{"formula": "HfTa₂W₂C₅", "sg": "Imm2", "xc": "PBEsol", "electronic density of states near the Fermi level (within about 0.2 eV) [states/eV per atom]": 0.394}
{"formula": "Bi₂TiAlO₆", "sg": "P4/mmm", "xc": "optB88-vdW", "electronic density of states near the Fermi level (within about 0.2 eV) [states/eV per atom]": 0.336}
{"formula": "CoNiGeSi", "sg": "P2₁/m", "case": "+2% biaxial strain in the (010) plane, other dimensions held", "xc": "PBE", "electronic density of states near the Fermi level (within about 0.2 eV) [states/eV per atom]": 0.391}
{"formula": "Ta₂W₃", "sg": "Fmmm", "xc": "r2SCAN", "electronic density of states near the Fermi level (within about 0.2 eV) [states/eV per atom]": 0.561}
{"formula": "NbMoTiVSi4", "sg": "Pmm2", "case": "+2.4% biaxial strain in the (010) plane", "xc": "PBEsol+SOC", "electronic density of states near the Fermi level (within about 0.2 eV) [states/eV per atom]": 0.608}
{"formula": "MoVN₂", "sg": "P4/mmm", "case": "on the lattice of NbVN2", "xc": "WC", "electronic density of states near the Fermi level (within about 0.2 eV) [states/eV per atom]": 0.822, "average Fermi velocity [10⁵ m/s]": 3.812, "spin polarization ratio near the Fermi energy [%]": 17.20, "largest on-site spin moment [μB]": 0.605}
{"formula": "cubic perovskite BaMoO₃", "sg": "Pm-3m", "case": "+2% biaxial strain in the (110) plane", "xc": "PBEsol", "electronic density of states near the Fermi level (within about 0.2 eV) [states/eV per atom]": 0.379, "elastic strain energy [meV atom⁻¹]": 9.276, "mean in-plane stress (negative in compression) [GPa]": 6.045}
{"formula": "AgInBi₂", "sg": "Immm", "xc": "SCAN", "electronic density of states near the Fermi level (within about 0.2 eV) [states/eV per atom]": 0.480, "average Fermi velocity [10⁵ m/s]": 8.833}
{"formula": "TaNb₃V₂C₃", "sg": "Cm", "xc": "PBE", "electronic density of states near the Fermi level (within about 0.2 eV) [states/eV per atom]": 0.402}
{"formula": "copper(II) oxide", "sg": "P6₃mc", "xc": "rev-vdW-DF2", "electronic density of states near the Fermi level (within about 0.2 eV) [states/eV per atom]": 1.159, "average Fermi velocity [10⁵ m/s]": 2.224, "structural energy difference relative to the P4/nmm form [meV atom⁻¹]": -19.82}
{"formula": "TaWO₄", "sg": "P-6m2", "xc": "r2SCAN+SOC", "electronic density of states near the Fermi level (within about 0.2 eV) [states/eV per atom]": 0.474}
{"formula": "WHfSSe3", "sg": "P3m1", "case": "on the lattice of WMoSSe3", "xc": "rev-vdW-DF2", "electronic density of states near the Fermi level (within about 0.2 eV) [states/eV per atom]": 0.332}
{"formula": "VSnSe₄", "case": "two-dimensional crystal", "xc": "r2SCAN", "electronic density of states near the Fermi level (within about 0.2 eV) [states/eV per atom]": 0.359}
{"formula": "VHf₂NbC₄", "sg": "Pmmm", "case": "-1% biaxial strain in the (001) plane", "xc": "TPSS", "electronic density of states near the Fermi level (within about 0.2 eV) [states/eV per atom]": 0.382}
{"formula": "GaSn", "sg": "I-4m2", "xc": "r2SCAN", "electronic density of states near the Fermi level (within about 0.2 eV) [states/eV per atom]": 0.466, "average Fermi velocity [10⁵ m/s]": 11.76}
{"formula": "SbVS₄", "sg": "P3m1", "case": "-2% biaxial strain in the (0001) plane", "xc": "vdW-DF-cx", "electronic density of states near the Fermi level (within about 0.2 eV) [states/eV per atom]": 0.445, "spin polarization ratio near the Fermi energy [%]": 35.10, "largest on-site spin moment [μB]": 1.136}